crystal, symmetry, case, method, remark, result
CdZnTe2, I-42d, "(102) surface, ending in Te over Cd2Zn2Te2, from the bulk band edges", r2SCAN+rVV10, -, ionization potential 5.45 eV
cubic Ga1 N1 Sc3 (1 1 1) surface, No. 221, "top layer half a plane of N, then Sc₃Ga", r²SCAN, -, outer atoms move out from slab middle (N) -0.28 Å
dolomite CaMg(CO3)2, R-3, "(01-12) surface, ending in C over O, from the bulk band edges", HSE, -, electron affinity 1.61 eV
monoclinic F8 Ge1 Sn2 (2 0 1̄) surface, No. 12, "top layer F, then F and 2 F, from the bulk band edges", r2SCAN+rVV10, -, electron affinity 3.37 eV
211 MAX phase V₂AlC, -, dilute-limit Se incorporation, r²SCAN, it replaces Al, heat of solution at saturation 2.25 eV; change of volume -0.3 Å³ per solute atom
Si-I, -, V_{Si}-Liᵢ, HSE, the atom fills the vacancy, net spin moment (charge -2) 1 μB
orthorhombic In2 Se4 Sr1, No. 70, "Se_{In}, 32h site at (0.09, 0.0, 0.95), under the most favorable growth conditions for the defect", r2SCAN+rVV10 with HSE06 band edges, further charges may be stable, formation energy with Fermi level at valence band top (charge +3) 0.21 eV; formation energy with Fermi level at valence band top (charge +2) 0.34 eV; formation energy with Fermi level at valence band top (charge +1) 0.44 eV; formation energy with Fermi level at valence band top (charge 0) 1.45 eV; formation energy with Fermi level at valence band top (charge -1) 2.60 eV; formation energy with Fermi level at valence band top (charge -2) 4.89 eV
orthorhombic Hg2 S3 Zn1, No. 36, "Ni_{Zn}, optimal growth conditions for forming the defect", r2SCAN with HSE06 band edges, further charges may be stable, formation energy with Fermi level in mid gap 0.28 eV
monoclinic Ac3 I1 S8 Si2, No. 15, "V_{Ac}, 8f (0.2, 0.38, 0.68), growth conditions giving the lowest defect formation energy", r2SCAN+rVV10 with HSE06 band edges, further charges may be stable, formation energy with Fermi level at valence band top (charge +1) 2.23 eV; formation energy with Fermi level at valence band top (charge -1) 4.21 eV; formation energy with Fermi level at valence band top (charge -2) 5.49 eV; formation energy with Fermi level at valence band top (charge -3) 7.15 eV
monoclinic As1 Sb1 Sn1 Zn1, No. 9, "Pr_{Zn}, optimal growth conditions for forming the defect", r2SCAN+rVV10 with HSE06 band edges, -, formation energy with Fermi level at valence band top (charge +1) 2.16 eV; formation energy with Fermi level at valence band top (charge 0) 2.67 eV; formation energy with Fermi level at valence band top (charge -1) 3.58 eV
orthorhombic S3 Sn1 Zr1, No. 62, small electron polaron, r2SCAN+rVV10, no self-trapped carrier was found, trapping energy 0.00 eV
alpha-Li₅AlO₄, -, "V_{Li}, Wyckoff 8c, x = 0.14, y = 0.1, z = 0.39", r2SCAN with HSE06 band edges, further charges may be stable, unpaired electrons (charge 0) 1; unpaired electrons (charge -1) 0.00
tetragonal N5 Nb4 (1 0 1) surface, No. 87, "top layer N, then Nb", r²SCAN, -, outer atoms move out from slab middle (N) -0.11 Å
cubic O6 Sc3 Y1, No. 206, Hᵢ, r2SCAN with HSE06 band edges, -, transition level above valence band (+1/-1) 3.44 eV; transition level below conduction band (+1/-1) 1.97 eV
monoclinic ZrO₂, No. 14, Cl_{O}-Oᵢ, HSE, Cl_O–O_i(+5) has rearranged away from the named sites; the host may rearrange around Cl_O–O_i(+5); Cl_O–O_i(+5) may not be converged; Cl_O–O_i(+3) has rearranged away from the named sites, transition level above valence band (+5/+3) 0.35 eV; transition level below conduction band (+5/+3) 4.86 eV
monoclinic ordered Hf₀.₅Zr₀.₅O₂, No. 7, "Al_{Zr}-Sr_{Hf}, atomically ordered alloy", HSE, -, binding energy (positive if they attract) (Fermi level at mid-gap) -0.03 eV; binding energy (positive if they attract) (Fermi level at the conduction band's bottom) -0.03 eV
Mg4P6N12S, I-43m, S vacancy, r2SCAN with HSE06 band edges, further charges may be stable, unpaired electrons (charge +2) 0.00; unpaired electrons (charge +1) 1; unpaired electrons (charge 0) 0.00; unpaired electrons (charge -1) 1; unpaired electrons (charge -2) 2
C15 HfW₂ (1 0 0) surface, No. 227, "top layer half a plane of W, then Hf", r²SCAN, -, work function 3.99 eV
theta-Al2O3, C2/m, Mg on Al's site next to interstitial H, PBE0, -, binding energy (positive if they attract) (Mg_Al(0) + H_i(+1) → Mg_Al–H_i(+1)) 0.45 eV; binding energy (positive if they attract) (Mg_Al(-1) + H_i(+1) → Mg_Al–H_i(0)) 0.85 eV; binding energy (positive if they attract) (Mg_Al(-1) + H_i(-1) → Mg_Al–H_i(-2)) -0.41 eV
2H-MoS₂, No. 194, C_{S}-Ti_{Mo}, HSE, -, transition level above valence band (0/-1) 0.27 eV; transition level below conduction band (0/-1) 1.17 eV; transition level above valence band (-1/-2) 0.82 eV; transition level below conduction band (-1/-2) 0.62 eV
cubic CaF₂, -, V_{F}-V_{F}, r²SCAN, -, binding energy (positive if they attract) (v_F(+1) + v_F(+1) → v_F–v_F(+2)) -0.89 eV; binding energy (positive if they attract) (v_F(0) + v_F(+1) → v_F–v_F(+1)) 0.28 eV; binding energy (positive if they attract) (v_F(0) + v_F(0) → v_F–v_F(0)) 0.34 eV; binding energy (positive if they attract) (v_F(-1) + v_F(0) → v_F–v_F(-1)) 0.44 eV
monoclinic As1 Bi1 Ir2 Ti2, No. 6, "V_{As}, 1b site (0.62, 0.5, 0.39)", r2SCAN with HSE06 band edges, further charges may be stable, emission width at 300 K (electron capture at charge 0) 0.19 eV
cubic Ir1 Mg1 Pd1 Sn1 (1 1 1) surface, No. 216, "top layer half a plane of Pd, then Mg", r²SCAN, -, work function 4.00 eV
tetragonal Cr1 Fe2 Rh1 (1 1 2) surface, No. 139, "top layer Cr1 Fe2 Rh1, then Cr1 Fe2 Rh1", r²SCAN, -, moment within spheres of topmost atoms (Cr) 3.47 μB; moment within spheres of topmost atoms (Rh) 0.53 μB; moment within spheres of topmost atoms (Fe) 3.13 μB